Calculated properties

| compound | symmetry | functional | modulus of rigidity (G) [GPa] | elastic modulus [GPa] | negative ratio of transverse to axial strain | calculated density [g cm⁻³] | bulk modulus −V(∂P/∂V) [GPa] | universal anisotropy index (5G_V/GR + KV/KR − 6) |
|---|---|---|---|---|---|---|---|---|
| VMoTe4 | P-6m2 | r2SCAN+rVV10 | 24.7 | 60.4 | 0.23 | 7.02 | 31.3 | 1.7 |
| TiTaTe₄ | P2/m, No. 10 | r2SCAN+rVV10 | 23.1 | 56.0 | 0.22 | 7.46 | 29.1 | 1.6 |